Task: estimate the DFT-PBEsol result for the w-boron nitride(10-10) surface (11.0 Å thin film).
Answer: electron affinity 2.72 eV
In the lab, BN (cubic, F-43m) shows an electron affinity of -0.3 eV.

Q: What does WC give for the (11-20) surface of TlYS2 [R-3m] (4.0 Å film)?
A: The electron affinity is 3.02 eV.